Task: estimate the DFT-PBEsol result for GdNbO4 (I41/a) (+2.4% biaxial strain in the (001) plane).
Answer: relative change in the (001) interplanar spacing -1.583 %

Task: estimate the DFT (r2SCAN) result for SnPb2Si13 (P-42m) (+2.4% biaxial strain in the (001) plane).
Answer: relative change in the (001) interplanar spacing -1.917 %

Task: estimate the DFT-PBEsol result for Ca2Ti2As2OCl2 (I4/mmm) ((001) biaxial strain, ε = +0.75%).
Answer: relative change in the (001) interplanar spacing -0.532 %

Task: estimate the DFT (r2SCAN) result for Mn2IrCo2PdGa2 (P-4m2) ((001) biaxial strain, ε = +1.2%).
Answer: relative change in the (001) interplanar spacing -1.391 %

Q: What does DFT (r2SCAN) give for NbPt3 (I4/mmm) (+1.2% biaxial strain in the (001) plane)?
A: The relative change in the (001) interplanar spacing is -1.370 %.

Q: What does DFT-PBEsol give for Ti2FeIr2CuGa2 (P-4m2) ((001) biaxial strain, ε = -1.5%)?
A: The relative change in the (001) interplanar spacing is 2.109 %.

Q: What does HSE06+D3 give for tetragonal bismuth(III) oxybromide ((001) biaxial strain, ε = -4.5%)?
A: The relative change in the (001) interplanar spacing is 5.831 %.

Task: estimate the DFT (r2SCAN) result for Ca3ScAu4 (P4/mmm) (-1.5% biaxial strain in the (001) plane).
Answer: relative change in the (001) interplanar spacing 1.564 %

Q: What does DFT (r2SCAN) give for VNi2Al (P4/mmm) ((001) biaxial strain, ε = +1%)?
A: The relative change in the (001) interplanar spacing is -1.439 %.

Q: What does DFT (r2SCAN) give for Sr3Sc2O7 (I4/mmm) ((001) biaxial strain, ε = -0.75%)?
A: The relative change in the (001) interplanar spacing is 0.427 %.

Q: What does DFT (r2SCAN) give for Pt4Cu3Al (I4/mmm) ((001) biaxial strain, ε = +1%)?
A: The relative change in the (001) interplanar spacing is -1.739 %.

Q: What does DFT (r2SCAN) give for BaMg2AgSi (I4mm) ((001) biaxial strain, ε = +2%)?
A: The relative change in the (001) interplanar spacing is -1.920 %.

Task: estimate the DFT-PBEsol result for FeCo2Ge (P4/mmm) ((001) biaxial strain, ε = +1.6%).
Answer: relative change in the (001) interplanar spacing -2.109 %

Task: estimate the DFT (r2SCAN) result for In3GaAs3P (P4/mmm) ((001) biaxial strain, ε = -1.2%).
Answer: relative change in the (001) interplanar spacing 0.677 %

Q: What does DFT (r2SCAN) give for Nb3MoRu2 (P4/mmm) ((001) biaxial strain, ε = -2%)?
A: The relative change in the (001) interplanar spacing is 1.847 %.

Task: estimate the DFT-PBEsol result for PuSe2 (P4/nmm) (+1% biaxial strain in the (001) plane).
Answer: relative change in the (001) interplanar spacing -0.656 %

Q: What does DFT (r2SCAN) give for Sc3Ru2Ga (P4/mmm) (+2% biaxial strain in the (001) plane)?
A: The relative change in the (001) interplanar spacing is -1.941 %.

Task: estimate the DFT (r2SCAN) result for Sc5Co4Pd (P4/mmm) (-1% biaxial strain in the (001) plane).
Answer: relative change in the (001) interplanar spacing 0.812 %

Q: What does hybrid DFT (HSE06) give for Pb4Ga4GeS12 (P-42_1c) ((001) biaxial strain, ε = +3.6%)?
A: The relative change in the (001) interplanar spacing is -2.197 %.

Q: What does DFT (r2SCAN) give for Zr5TaSi4 (P4/m) ((001) biaxial strain, ε = -1.2%)?
A: The relative change in the (001) interplanar spacing is 1.007 %.

Task: estimate the DFT (r2SCAN) result for CrRh2Pb (I4/mmm) (-1% biaxial strain in the (001) plane).
Answer: relative change in the (001) interplanar spacing 1.127 %

Task: estimate the DFT (r2SCAN) result for YBiO4 (I4_1/amd) ((001) biaxial strain, ε = -1.6%).
Answer: relative change in the (001) interplanar spacing 1.060 %

Task: estimate the DFT-PBEsol result for V4CrCo3 (P4/mmm) ((001) biaxial strain, ε = +1%).
Answer: relative change in the (001) interplanar spacing -1.102 %

Task: estimate the DFT (r2SCAN) result for La2InO2 (I4/mmm) (+0.8% biaxial strain in the (001) plane).
Answer: relative change in the (001) interplanar spacing -1.607 %